Computed values

reaction RhCl(PF3)2(g) + 1/4 CH3OH(g) + 1/8 O2(g) → Rh(s) + 2 PF3(g) + 1/4 CO2(g) + HCl(g)
functional: CCSD(T) with measured sublimation enthalpies
reaction enthalpy at 298 K: -0.80 eV

reaction Ru(cod)(CO)3(g) + 8 NH3(g) → Ru(s) + 8 HCN(g) + 3 CO(g) + 14 H2(g), cod: 1,5-cyclooctadiene
functional: ωB97M(2) with measured sublimation enthalpies
remark: the same calculation in ωB97M-V missed its lab check
reaction enthalpy at 298 K: 16.08 eV